Within DD-PBE0 on HSE06 geometries, the Hf_Y–Ge_Y pair in cubic yttrium oxide (Ia-3, #206) (charge -1, spin 1/2, on the Y site with 6 O at a mean 2.28 Å and the Y site with 6 O at a mean 2.28 Å, about C1 symmetry, nucleus: Y with 6 O at 2.27 to 2.33 Å, 3.3 Å from the atom with the most spin) (remark: the isotropic part lacks core polarization) is found to have an isotropic ⁸⁹Y hyperfine coupling a of -0.81 MHz and an axial ⁸⁹Y hyperfine coupling b (A∥ = a + 2b) of -0.81 MHz.

Y on Si's site in zinc-blende SiGe (F-43m) (an ordered alloy, charge 0, spin 1/2, about Cs symmetry, nucleus: Y with 4 Ge at 2.73 to 2.82 Å and 1 Si at 3.33 Å, part of the defect, 2.82 Å from the atom with the most spin) was studied in r2SCAN on HSE06 geometries (remark: sensitive to the k-mesh; rough, as it's sensitive to the k-mesh; the isotropic part lacks core polarization), where its isotropic ⁸⁹Y hyperfine coupling a equals -8.39 MHz and its axial ⁸⁹Y hyperfine coupling b (A∥ = a + 2b) equals -5.27 MHz.